First-principles data

Q: What does r2SCAN meta-GGA give for Mg5RhPd5Bi (P4/nmm, tetragonal)?
A: The formation energy is -0.57 eV per atom.

Task: estimate the r2SCAN meta-GGA result for CoGe2Si2 (P4bm, tetragonal).
Answer: formation energy 0.03 eV per atom

Q: What does r²SCAN+rVV10 give for CsBi2CuSe4 (Cmc2_1, orthorhombic)?
A: The formation energy is -0.63 eV per atom.

Task: estimate the r2SCAN meta-GGA result for Ba15V32Sb2O83(SeO3)15 (P1, triclinic).
Answer: formation energy -2.30 eV per atom

Q: What does r2SCAN meta-GGA give for Hf4GaGe (I422, tetragonal)?
A: The formation energy is -0.61 eV per atom.

Q: What does r2SCAN meta-GGA give for Re4TcC3 (P-6m2, hexagonal)?
A: The formation energy is -0.05 eV per atom.

Q: What does HSE06+D3 give for AgIn11Si12Se36 (C2, monoclinic)?
A: The formation energy is -0.55 eV per atom.

Task: estimate the r2SCAN meta-GGA result for HfZnGe (I4/mmm, tetragonal).
Answer: formation energy -0.46 eV per atom